{"compound": "ordered Ba0.5Sr0.5Mg2", "space_group": "F-43m", "system": "V(Ba)⁰, 24-atom host supercell", "method": "r2SCAN", "average outward breathing displacement of the defect's nearest neighbours [angstrom]": -0.017, "max. displacement of host atoms [angstrom]": 0.201}
{"compound": "Y6GeP2Se3", "space_group": "P-1", "system": "V(Se)⁰ (site 2 of 2), 36-atom host supercell", "method": "r2SCAN", "average outward breathing displacement of the defect's nearest neighbours [angstrom]": 0.006, "max. displacement of host atoms [angstrom]": 0.035}
{"compound": "Al4NP3", "space_group": "Amm2", "system": "V(Al)⁰ (next to 4 P), 32-atom host supercell", "method": "r2SCAN", "average outward breathing displacement of the defect's nearest neighbours [angstrom]": -0.305, "max. displacement of host atoms [angstrom]": 0.344}
{"compound": "AgNaF4", "space_group": "I4/mcm", "system": "V(Na)⁰, 24-atom host supercell", "method": "r2SCAN", "average outward breathing displacement of the defect's nearest neighbours [angstrom]": 0.099, "max. displacement of host atoms [angstrom]": 0.165}
{"compound": "LaNiGe", "space_group": "P4/nmm", "system": "neutral Ge vacancy, 24-atom cell", "method": "r2SCAN", "average outward breathing displacement of the defect's nearest neighbours [angstrom]": 0.544, "max. displacement of host atoms [angstrom]": 0.550}
{"compound": "CuCaAs", "space_group": "P-6m2", "system": "V(Ca)⁰, 24-atom host supercell", "method": "r2SCAN", "average outward breathing displacement of the defect's nearest neighbours [angstrom]": -0.010, "max. displacement of host atoms [angstrom]": 0.077}
{"compound": "NiMo9Si6", "space_group": "C2", "system": "Si(Mo)⁰ (15-fold site), 32-atom host supercell", "method": "r2SCAN", "average outward breathing displacement of the defect's nearest neighbours [angstrom]": -0.003, "max. displacement of host atoms [angstrom]": 0.136}
{"compound": "Y8GaAl2", "space_group": "P-1", "system": "neutral Ga-on-Al antisite, 33-atom cell", "method": "r2SCAN", "average outward breathing displacement of the defect's nearest neighbours [angstrom]": -0.013, "max. displacement of host atoms [angstrom]": 0.091}
{"compound": "CuNiRu2", "space_group": "P4/mmm", "system": "V(Cu)⁰, 36-atom host supercell", "method": "r2SCAN", "average outward breathing displacement of the defect's nearest neighbours [angstrom]": -0.050, "max. displacement of host atoms [angstrom]": 0.066}
{"compound": "Nb2CN", "space_group": "Cmc2_1", "system": "V(N)⁰, 32-atom host supercell", "method": "r2SCAN", "average outward breathing displacement of the defect's nearest neighbours [angstrom]": 0.048, "max. displacement of host atoms [angstrom]": 0.057}
{"compound": "AlNi6Zr", "space_group": "P4/mmm", "system": "V(Zr)⁰, 32-atom host supercell", "method": "r2SCAN", "average outward breathing displacement of the defect's nearest neighbours [angstrom]": -0.094, "max. displacement of host atoms [angstrom]": 0.133}
{"compound": "MnC2N2S2", "space_group": "P-1", "system": "N(C)⁰, 28-atom host supercell", "method": "r²SCAN+rVV10", "average outward breathing displacement of the defect's nearest neighbours [angstrom]": 0.151, "max. displacement of host atoms [angstrom]": 0.516}